Computed values

Calculations on diffusion of the Co_W-V_W complex in bcc W (path: the lowest for long-range travel) with DFT (r2SCAN) yield an Em of 1.85 eV.
With DFT (r2SCAN), we obtain for an aluminum vacancy in Pt2Al3 [P-3m1] (remark: this method missed its lab check on diffusion in compounds) an activation energy for migration within the ab plane of 1.25 eV, a Q⊥c (formation plus migration), stoichiometric crystal at 300 °C of 2.97 eV, an Em (⊥ c) from the lowest metastable minimum on the path of 0.80 eV, a migration barrier along c of 1.30 eV and a Q∥c (formation plus migration), stoichiometric crystal at 300 °C of 3.02 eV.
With DFT (PBEsol), we obtain for diffusion of interstitial silicon in zinc-blende GaAs (path: the lowest for long-range travel, charge +2) an Em of 1.11 eV.
With DFT (r2SCAN), we obtain for diffusion of the N_O-V_O complex in rhombohedral LaAlO3 [R-3c] (path: the lowest for long-range travel, charge +1) (remark: an unconfirmed saddle; not checked against measurements) an Em of 1.26 eV.
Calculations on a self-adsorbed Mo atom on the (110) plane of body-centred cubic Mo (ideal cut) with RPBE (remark: the same calculation in r2SCAN missed its lab check) yield a migration barrier along [001] of 0.56 eV, an activation energy Q for diffusion in the [001] direction, including formation and migration of 1.61 eV, an Em (⊥ [001]) of 0.56 eV and a diffusion activation energy EA ⊥ [001] (formation plus migration) of 1.61 eV.
With RPBE on r2SCAN geometries, we obtain for vacancy-assisted tungsten migration in NbN [P-6m2] (on Nb's site, paired with a vacancy of Nb) (remark: not checked against measurements; activation energies built on it missed their lab check) a migration energy along [001] of 3.11 eV, an upper limit on the migration energy for diffusion in all three dimensions of 3.76 eV and a highest saddle-point energy for solute jumps, relative to the most stable solute–vacancy pair of 1.90 eV.
Calculations on the Si adatom on Si-terminated C40 VSi2(10-12) (ideal cut, lowest-energy termination) with DFT (PBEsol) (remark: the same calculation in r2SCAN missed its lab check on pure metals' adatoms; uses lower magnetic states in which it wasn't relaxed; this ideal face wouldn't be stable in equilibrium) yield a migration barrier along [010] of 0.81 eV and an energy barrier for migration parallel to [010] from the lowest metastable minimum on the path of 0.64 eV.
Calculations on complex of one Si atom on an Sc site and one Sc vacancy in ScSi [Cmcm] with RPBE (remark: the same calculation in r2SCAN missed its lab check on diffusion in compounds; its lowest form is 2 × Sc vacancy plus Si interstitial; a lower path may exist) yield an Em (∥ a) of 1.57 eV, a total activation enthalpy of diffusion along [100], ΔHf + ΔHm, at stoichiometry and 300 °C of 5.96 eV, an Em (∥ a) from the lowest metastable minimum on the path of 1.51 eV, an Esp − E_unrec (∥ a), saddle point minus unreconstructed defect of 1.56 eV, a migration energy along the b axis of 1.85 eV and a b-axis diffusion activation energy, E_f + Em, stoichiometric crystal at 300 °C of 6.25 eV.